Simulation summary

| formula | system | functional | result |
|---|---|---|---|
| the first intermediate in the aqueous cleavage of the Ge-Sn bond of GeF3-SnH3 (a cluster model of GeSn) by HF2⁻ | 3 further explicit waters, etchant at 1 mol/L, associative path; at this point: adduct | ωB97M-V/SMD//B3LYP-D4 | Wiberg bond order between the central Ge and the leaving Sn 0.86; partial charge on the central Ge from IAO population analysis 1.38 e; leaving Sn atom charge (IAO) 0.58 e |
| first-formed intermediate in the aqueous reaction of OH⁻ with the GeSn model cluster Ge(OH)$_3$-SnH$_3$ that breaks the germanium–tin bond | 3 further explicit waters, etchant at 1 mol/L, associative path; at this point: adduct | ωB97M-V/SMD//B3LYP-D4 | Wiberg bond order between the central Ge and the leaving Sn 0.86; partial charge on the central Ge from IAO population analysis 1.27 e; leaving Sn atom charge (IAO) 0.45 e |
| GeH$_3$–SnH$_3$ in aqueous solution | initial state, bond at the dash not yet attacked | ωB97M-V/SMD//B3LYP-D4 | Wiberg bond order between the central Ge and the leaving Sn 0.97; partial charge on the central Ge from IAO population analysis 0.16 e; leaving Sn atom charge (IAO) 0.59 e; highest occupied orbital eigenvalue ε$_H$ -9.477 eV; lowest unoccupied molecular orbital (LUMO) energy (state may be diffuse) 1.099 eV |
| first intermediate in the aqueous cleavage of the Ge-Sn bond of Ge(OH)3-SnH3 (a cluster model of GeSn) by water | 3 further explicit waters, in pure water, associative path; at this point: adduct | ωB97M-V/SMD//B3LYP-D4 | Wiberg bond order between the central Ge and the leaving Sn 0.87; partial charge on the central Ge from IAO population analysis 1.26 e; leaving Sn atom charge (IAO) 0.51 e |
| the second transition state in the aqueous cleavage of the Ge-Sn bond of GeF3-SnH3 (a cluster model of GeSn) by HF | 3 further explicit waters, etchant at 1 mol/L, associative path; at this point: Ge-F forms and H transfer | ωB97M-V/SMD//B3LYP-D4 | Wiberg bond order between the central Ge and the leaving Sn 0.87; partial charge on the central Ge from IAO population analysis 1.38 e; leaving Sn atom charge (IAO) 0.53 e; Wiberg bond index of the forming Ge–F bond 0.26 |
| GeF$_3$–SnH$_3$ in aqueous solution | initial state, bond at the dash not yet attacked | ωB97M-V/SMD//B3LYP-D4 | Wiberg bond order between the central Ge and the leaving Sn 0.81; partial charge on the central Ge from IAO population analysis 1.38 e; leaving Sn atom charge (IAO) 0.71 e; highest occupied orbital eigenvalue ε$_H$ -10.815 eV; lowest unoccupied molecular orbital (LUMO) energy (state may be diffuse) 0.402 eV |
| first transition state for Ge–Sn bond cleavage in Ge(OH)$_3$-SnH$_3$ (GeSn cluster model) by HF in water | 3 further explicit waters, etchant at 1 mol/L, associative path; at this point: Ge-F forms | ωB97M-V/SMD//B3LYP-D4 | Wiberg bond order between the central Ge and the leaving Sn 0.87; partial charge on the central Ge from IAO population analysis 1.25 e; leaving Sn atom charge (IAO) 0.60 e; Wiberg bond index of the forming Ge–F bond 0.13 |
| the second transition state in the aqueous cleavage of the Ge-Sn bond of GeF3-SnH3 (a cluster model of GeSn) by OH⁻ | 3 further explicit waters, etchant at 1 mol/L, associative path; at this point: Ge-O forms and Ge-Sn breaks | ωB97M-V/SMD//B3LYP-D4 | Wiberg bond order between the central Ge and the leaving Sn 0.09; partial charge on the central Ge from IAO population analysis 1.85 e; leaving Sn atom charge (IAO) -0.15 e; Wiberg bond index of the forming Ge–O bond 0.52 |
| the first intermediate in the aqueous cleavage of the Ge-Sn bond of Ge(OH)3-SnH3 (a cluster model of GeSn) by HF | 3 further explicit waters, etchant at 1 mol/L, associative path; at this point: adduct | ωB97M-V/SMD//B3LYP-D4 | Wiberg bond order between the central Ge and the leaving Sn 0.88; partial charge on the central Ge from IAO population analysis 1.28 e; leaving Sn atom charge (IAO) 0.55 e; Wiberg index of the Ge–F bond just formed 0.39 |